First-principles data

We ran PBE+U on NaAlV3O8 (space group Cm, No. 8) and found that its lattice constant a is 12.24 Å, its lattice constant b is 3.810 Å, its lattice constant c is 6.390 Å and its β of the conventional cell is 107.7 °.

We ran PBE+U on CuCo2O4 (space group Imma, No. 74) and found that its lattice constant a is 5.791 Å, its lattice constant b is 5.834 Å and its lattice constant c is 8.287 Å.

When Ga4AlAs4Sb (space group Imm2, No. 44) (uniaxial strain ε = -2.4% along [001]) is calculated with DFT (PBE), the lattice constant a is 4.167 Å, the lattice constant b is 4.168 Å, the lattice constant c is 28.39 Å, the density is 4.900 g/cm³, the mean distance to the nearest neighbour is 2.508 Å and the shortest distance from Sb to its first shell of neighbours is 2.621 Å.

When In2AlSb3 (space group I-4m2, No. 119) is calculated with DFT (PBEsol), the lattice constant a is 4.524 Å, the lattice constant c is 19.19 Å, the density is 5.258 g/cm³ and the mean distance to the nearest neighbour is 2.751 Å.

When SnGe8Si (space group Cm, No. 8) (under biaxial strain of +1.5% in the (001) plane) is calculated with DFT (PBEsol), the lattice constant a is 13.64 Å, the lattice constant b is 4.121 Å, the lattice constant c is 9.918 Å, the density is 5.028 g/cm³, the mean distance to the nearest neighbour is 2.464 Å and the shortest distance from Sn to its first shell of neighbours is 2.603 Å.

We ran PBE+U on CsRb2V3O6 (space group P1, No. 1) and found that its lattice constant a is 6.717 Å, its lattice constant b is 8.320 Å and its lattice constant c is 8.841 Å.

We ran DFT (PBE) on Cu3Au-type MnNi3 and found that its lattice constant a is 3.566 Å, its density is 8.461 g/cm³, its mean distance to the nearest neighbour is 2.521 Å, its shortest distance from Mn to its first shell of neighbours is 2.521 Å and its longest distance from Mn to its first shell of neighbours is 2.521 Å. In the lab, it shows a = 3.58 Å (cP4).

When Ti6AlSiC4 (space group P-6m2, No. 187) is calculated with DFT (PBE), the lattice constant a is 3.076 Å, the lattice constant c is 18.17 Å, the density is 4.352 g/cm³ and the mean distance to the nearest neighbour is 2.220 Å. When Ti3Si0.5Al0.5C2 (alloy, P63/mmc) is measured, the density is 4.35 g/cm³ (polycrystal, 298 K).

When wurtzite ZnTe (space group P63mc, No. 186) (under an applied pressure of 4 GPa) is calculated with DFT (PBEsol), the lattice constant a is 4.182 Å, the lattice constant c is 6.899 Å, the density is 6.134 g/cm³, the mean distance to the nearest neighbour is 2.569 Å, the shortest distance from Zn to its first shell of neighbours is 2.569 Å and the longest distance from Zn to its first shell of neighbours is 2.572 Å. Experiment gives ZnTe (cubic, F-43m) at ambient pressure a density of 5.636 g/cm³ (single crystal, 298 K). Experiment gives ZnTe (wurtzite, P63mc) at ambient pressure a = 4.31, c = 7.09 Å (298 K).

We ran DFT (PBE) on Ho2NiB6P4 (space group Pbam, No. 55) and found that its lattice constant a is 5.568 Å, its lattice constant b is 11.00 Å and its lattice constant c is 6.017 Å.

When Cs2Pb2Br5I (space group Cmmm, No. 65) (under biaxial strain of +1.6% in the (010) plane) is calculated with DFT (PBEsol), the lattice constant a is 11.95 Å, the lattice constant b is 12.14 Å, the lattice constant c is 5.943 Å, the density is 4.645 g/cm³, the mean distance to the nearest neighbour is 3.153 Å and the shortest distance from I to its first shell of neighbours is 3.117 Å.

When Ca2AuN (space group Fm-3m, No. 225) (under an applied pressure of 10 GPa) is calculated with r2SCAN meta-GGA, the lattice constant a is 6.471 Å, the density is 7.137 g/cm³, the mean distance to the nearest neighbour is 2.802 Å, the shortest distance from Ca to its first shell of neighbours is 2.802 Å, the longest distance from Ca to its first shell of neighbours is 2.802 Å and the change in volume is -10.54 %.